Calculated properties

- Hg substituted at the Pd position in non-crystalline Pd$_{78}$Cu$_6$Si$_{16}$, mean over sites: RPBE on r²SCAN geometries (remark: not checked against measurements; a learned potential made the glass; sites were chosen for an easy hop of the host's atom) solute–vacancy binding energy for an adjacent Pd vacancy (positive = attraction) 0.20 eV
- m-ZrO$_2$ (space group P21/c) with substitutional Y at 12.5% and Ti at 6.25% of cation sites plus charge-compensating vacancies at 3.12% of O sites, stress-free, one quasi-random Zr26Y4Ti2O62 cell: HSE06 hybrid DFT mean strain-clamped static permittivity, electronic plus ionic 20.4, smallest principal value of ε$_r$^S (static) 16.7, middle principal static relative permittivity at fixed strain 20.7, highest principal static k value at fixed strain 23.9
- first intermediate in the aqueous cleavage of the Si-N bond of Si(NHSiH3)3-NH2 (a cluster model of silicon nitride) by HO2⁻ (keeping its O-O bond), 3 further explicit waters, etchant at 1 mol/L, associative path; at this point: adduct: ωB97M-V/SMD//B3LYP-D4 Wiberg bond index of the Si–N bond to the leaving group 0.69, IAO atomic charge at the Si centre 1.68 e, net atomic charge of the leaving N from IAO population analysis -0.98 e, Si–O Wiberg index for the newly created bond 0.45
- gas-phase reaction B(OMe)3 + HF → BF(OMe)2 + MeOH: transition-state theory on CCSD(T)//PBE0-D3(BJ) (remark: not checked against measurements; the barrier from the reactants' complex may be much higher) decadic logarithm of the rate per molecule (s⁻¹) at T = 200 °C with 100 Pa of the co-reactant -5.6, decadic logarithm of the rate per molecule (s⁻¹) at T = 300 °C with 100 Pa of the co-reactant -4.0, decadic logarithm of the rate per molecule (s⁻¹) at T = 400 °C with 100 Pa of the co-reactant -3.0
- amorphous TiO$_2$ with 4.1 OH per 100 Å² of surface, reaction Mo(CO)6 → Mo(CO)5* + CO, 1.46 nm² cell: optB88-vdW//r²SCAN+rVV10 (remark: not checked against measurements; one patch of a glass that a learned potential made) energy change of reaction from isolated reactants to adsorbed products -0.05 eV, reaction energy between isolated reactants and isolated products 0.19 eV, desorption energy of the gaseous by-product 0.25 eV
- NbSi2 in P6222, Si vacancy: r²SCAN + transition-state theory with r²SCAN vibrations (remark: this method missed its lab check on diffusion in compounds) log10 of the defect diffusivity in the basal plane in cm²/s at 300 °C -6.8
- cluster of 6 Ag atoms on the 2×1-reconstructed Si(100) surface with one H adsorbed on each dimer atom, unreacted with the surface: rev-vdW-DF2 (remark: the same calculation in r2SCAN+rVV10 missed its lab check; rests on an intact structure that is metastable against reacting with the surface; the flat form isn't level) energy of the heaped or upright form less the flat-lying form -0.33 eV
- monoclinic Hf$_{0.5}$Zr$_{0.5}$O$_2$ (P21/c) alloyed with In and Ta at 12.5% and 12.5% of the metal sites, respectively, stress-free, one quasi-random Hf12Zr12In4Ta4O64 cell: r2SCAN meta-GGA (remark: not checked against measurements) tr(ε$_∞$)/3 4.76
- polar orthorhombic Hf$_{0.5}$Zr$_{0.5}$O$_2$ (space group 29) with cation-site Gd at 12.5% and compensating O vacancies on 3.12% of the O sublattice, (001) film at 0% biaxial strain, one quasi-random Hf14Zr14Gd4O62 cell, single domain, axis 1 the long one and 3 along the polarization as counted from fluorite: r²SCAN+rVV10 clamped-ion piezoelectric coefficient e33 0.51 C/m², internal-strain part of the piezoelectric stress constant e33 -1.38 C/m², clamped-ion elastic constant C33 419 GPa
- 1,2,4-triazole adsorbed on α-cristobalite SiO2(101) with 4.9 single silanols per nm², coverage 0.61 per nm², intact: r²SCAN+rVV10 distortion energy of the surface on adsorption 0.28 eV, ΔE$_{def}$ of the adsorbate 0.03 eV, E$_{int}$ between the deformed adsorbate and surface -1.47 eV, dispersion component of the adsorption energy from the nonlocal correlation functional -0.23 eV
- amorphous indium gallium zinc oxide with an atomic ratio of In:Ga:Zn = 3:1:2, O atom (bonded to 3 In and 1 Zn; 3.56 Å from the defect) at interstitial H (charge -1; as a hydroxyl; nearest metals In at 2.6 Å, In at 2.6 Å, Ga at 2.7 Å, Zn at 2.8 Å and In at 3.1 Å): r2SCAN meta-GGA (remark: such values missed their lab check; a learned potential made the glass; it may ionize in a larger cell; metals trap two of the electrons, and in HSE06 such forms are almost never as stable as charge +1) NQCC C_Q for ¹⁷O 2.34 MHz, electric-field-gradient (EFG) asymmetry η 0.39
- ZrB2 in P6/mmm, W migration by the vacancy mechanism, on Zr's site, paired with a vacancy of Zr: r2SCAN meta-GGA Bader charge on W at the saddle point 0.88 e, W magnetic moment at the saddle point 0.63 Bohr magnetons, defect relaxation volume in the saddle-point configuration -0.2 Å3, shortest W-B interatomic distance at the saddle point 2.13 angstrom, shortest W-Zr interatomic distance at the saddle point 2.63 angstrom